DFT results

reaction 2 Al(C2H5)3(g) + 1/2 [Cu(Me-amd)]2(g) → CuAl2(s) + CH3CHNCH3(g) + 6 C2H4(g) + HCN(g) + 7/2 H2(g), Me-amd: N,N'-dimethylacetamidinate | r2SCAN+rVV10//rev-vdW-DF2 (remark: this method missed its lab check, putting depositions too far uphill) | Gibbs free energy change at 200 °C for gaseous reactants and products each at 1 bar: 0.07 eV